Co substituting for Ge in rutile GeO2 [P42/mnm] (1 in 8) was studied in r²SCAN, where its total spin magnetic moment of the cell equals 1 μB and its maximum local spin moment equals 0.773 μB.
A substitutional P impurity at the Se site (P_Se) (6-fold site) in Ca2Al2Se5 [P-3m1, no. 164] (1-in-20 replacement) was studied in DFT-LDA (remark: doubtful: the moment doesn't fit the electron count, so bands are partly filled on this k-mesh), where its total spin magnetic moment of the cell equals 0.555 μB and its maximum local spin moment equals 0.261 μB.
Within r²SCAN, a substitutional Ga impurity at the Pt site (Ga_Pt) in Mn2PtNi5 [Pbam, no. 55] (1-in-4 replacement) (remark: doubtful) is found to have a total spin magnetic moment of the cell of 42.64 μB.
A substitutional As impurity at the Se site (As_Se) in KCuSe [P63/mmc, no. 194] (1-in-8 replacement) was studied in HLE16 (remark: doubtful), where its total spin magnetic moment of the cell equals 0.431 μB and its maximum local spin moment equals 0.104 μB.